DFT results

Crystal, System, Theory, Remark, Result
bond-breaking step MoO2Br2* → MoOBr2* + oxygen adatom on molybdenum (321) with a preadsorbed CO density of 7.2 nm⁻², surface cell area 1.11 nm², RPBE//rev-vdW-DF2, "the layer rearranges into a higher form than its reference, and a lower one may exist; it may split as it lands", barrier height from the adsorbed reactant to the transition state 0.66 eV
surface reaction HCOOH* → HCO* + OH* on the (211) facet of Rh precovered with 1.7 acac nm⁻², "1.78 nm² cell, acac: acetylacetonate", optB88-vdW//rev-vdW-DF2, the same calculation in rev-vdW-DF2 missed its lab check on clean surfaces' barriers, "barrier height from the adsorbed reactant to the transition state 0.49 eV; E_a,rev (from separately adsorbed products) 1.07 eV"